DFT results

The reaction Ru(EtCp)* + H2 → RuH(EtCp)* + H* (with that H on an atom that held the fragment) on product state of O-H* + Ru(EtCp)(NC4H4) → O-Ru(EtCp)* + pyrrole on a-Al₂O₃ at 7.2 OH nm⁻² (1.11 nm² supercell, gas pressure 10 Pa) was studied in transition-state theory on rev-vdW-DF2//r2SCAN+rVV10 (remark: not checked against measurements; one patch of a glass that a learned potential made; the precursor's own reaction is doubtful; the reference surface relaxed to a lower form; the slab has a lower form), where its Arrhenius parameter E_a for the rate constant from the adsorbed state at 250 °C equals 0.91 eV, its log10 k_fwd (k_fwd in s⁻¹, adsorbed reactant) at 250 °C equals 4.3 and its log₁₀ of the forward reaction rate per surface site (s⁻¹) at 250 °C, back reaction ignored equals -5.4.
Within r2SCAN+rVV10, the reaction Ru(EtCp)2 → C14H17Ru* + H* (by C-H scission; Ru(EtCp)2 = bis(ethylcyclopentadienyl)ruthenium) at a full inhibitor layer of aniline (bound by aniline → C6H6N* + ½ H2; 2.7 per nm²), less one molecule per cell, on W (110), bare (slab cell with a surface area of 1.48 nm²) (remark: not checked against measurements; a higher saddle may lie on the way; a spectator ligand has slipped on or left its metal; an unconfirmed saddle) is found to have an apparent activation energy relative to the separated reactants of -0.28 eV, an activation barrier from the adsorbed state of 0.84 eV and a change in transition-state energy due to the inhibitor (inhibited − uninhibited, most favorable site on each) of 3.74 eV.
MoOCl4 adsorbed on amorphous SiO2 with 4.1 F per nm² (1.45 nm² cell) was studied in transition-state theory on optB88-vdW//r2SCAN+rVV10 (remark: not checked against measurements; one patch of a glass that a learned potential made; the slab has a lower form), where its Arrhenius E_a for molecular desorption at 250 °C equals 0.75 eV, its decadic logarithm of the molecular desorption rate constant in s⁻¹ at 150 °C equals 8.0, its decadic logarithm of the molecular desorption rate constant in s⁻¹ at 250 °C equals 9.8, its decadic logarithm of the molecular desorption rate constant in s⁻¹ at 350 °C equals 10.9 and its decadic logarithm of the molecular desorption rate constant in s⁻¹ at 450 °C equals 11.7.
Within transition-state theory on r2SCAN+rVV10, the reaction Si(OH)(OtBu)3 → Si(OtBu)3* + OH* (Si(OH)(OtBu)3 = tris(tert-butoxy)(hydroxy)silane) at a full inhibitor layer of butanethiol (bound by BuSH → C4H9S* + ½ H2; 5.9 per nm²) on Mo (110), bare (1.54 nm² supercell, gas pressure 10 Pa) (remark: not checked against measurements; a structure isn't fully relaxed; a surface atom is drawn up, over an unknown barrier; from a constrained structure, not a true saddle; with estimated vibrations) is found to have a log10 of the prefactor of the reaction from the adsorbed state in s⁻¹ at 250 °C of 12.2 and a log10 k_fwd (k_fwd in s⁻¹, adsorbed reactant) at 250 °C of -78.4.
Within transition-state theory on optB88-vdW//r2SCAN+rVV10, the reaction [C7H6O]* + Ru(tmm)(CO)3 → [C7H6O]Ru(tmm)(CO)2* + CO (Ru(tmm)(CO)3 = tricarbonyl(trimethylenemethane)ruthenium) at a full inhibitor layer of benzaldehyde (bound by benzaldehyde → benzaldehyde*; 2.2 per nm²), less one molecule per cell, on bare TiN(100) (1.78 nm² cell, gas at 10 Pa) (remark: not checked against measurements; the separated products may be too high; with estimated vibrations) is found to have an Arrhenius activation energy for product desorption into the gas phase at 250 °C of 0.37 eV and a log10 k_des (k_des in s⁻¹) for the gaseous product at 250 °C of 12.2.
Within r2SCAN+rVV10, the reaction [C4H9S]* + HfCl4 → Cl* + [C4H9S]HfCl3* at a full inhibitor layer of butanethiol (bound by BuSH + OH* → C4H9S* + H2O; 3.8 per nm²) on hydroxylated monoclinic HfO2(-111), with 2.3 terminal OH and 2.3 bridging OH per nm² (1.31 nm² cell) (remark: not checked against measurements) is found to have a net reaction energy with reactants and products at infinite separation of 0.45 eV.
Within transition-state theory on rev-vdW-DF2//r2SCAN+rVV10, the reaction Si(OH)(OtBu)3 → C12H27O4Si* + H* (by O-H scission; Si(OH)(OtBu)3 = tris(tert-butoxy)(hydroxy)silane) at a full inhibitor layer of butanethiol (bound by BuSH → C4H9S* + ½ H2; 6.1 per nm²), less one molecule per cell, on Cu (111), bare (1.48 nm² supercell, gas pressure 10 Pa) (remark: not checked against measurements; a surface atom is drawn up, over an unknown barrier; from a constrained structure, not a true saddle; the inhibitors move aside, over an unknown barrier; with estimated vibrations) is found to have an Arrhenius parameter E_a for the rate constant from the adsorbed state at 250 °C of 3.01 eV, a log10 k_fwd (k_fwd in s⁻¹, adsorbed reactant) at 250 °C of -14.9 and a log10 of the reaction probability at 250 °C of -30.3.
The reaction O-[C6H11]* + Hf(NMe2)4 → O-Hf(NMe2)3* + [C6H11]NMe2 (Hf(NMe2)4 = tetrakis(dimethylamido)hafnium) at a full inhibitor layer of 3-hexyne (bound by hexyne + H* → C6H11*; 2.7 per nm²) on amorphous MoO3 with 4.1 OH per nm² (a model of molybdenum's native oxide) (1.46 nm² cell, gas at 10 Pa) was studied in transition-state theory on optB88-vdW//r2SCAN+rVV10 (remark: not checked against measurements; a higher saddle may lie on the way; a structure isn't fully relaxed; from a constrained structure, not a true saddle; its electronic state is in doubt; one patch of a glass that a learned potential made; other bonds change too; the true top may be higher; with estimated vibrations), where its log10 of the reaction probability at 250 °C equals 0.0.